Computed values

Rb2LiIrI2Br4 [C2/m]; PBEsol; static dielectric constant 9
Ag2SiS3 [Cmc21]; r2SCAN; static dielectric constant 9
NaSrIrH$_6$ [F-43m]; PBEsol; static dielectric constant 8
alpha-Li$_2$O, ε_[001] = +4.5%, uniaxial; r2SCAN+D4; static dielectric constant 7 [experiment: unstrained Li2O (Fm-3m): static permittivity 8.8 (polycrystal, 298 K)]
CaIn$_2$TiO$_6$ [R3], at 6 GPa; r2SCAN; static dielectric constant 15
MgCdZn2S4 [Cm], +1.6% biaxial strain in the (001) plane; PBEsol; static dielectric constant 9
Mg$_4$TaNbN$_6$ [Cm]; PBEsol; static dielectric constant 10
SrPdH6 [R-3m]; PBEsol; static dielectric constant 14
Zn4SSe2Te [P-4m2]; GAM (remark: doubtful); static dielectric constant 12
ordered Mg$_{0.5}$Cd$_{0.5}$Se [Cm]; PBEsol; static dielectric constant 9
ordered Mg$_{0.25}$Zn$_{0.75}$Te [Pm]; r2SCAN+D3(BJ)-ATM; static dielectric constant 9
BeCdSe$_2$ [Cm], -1.5% equibiaxial strain in (010); r2SCAN; static dielectric constant 9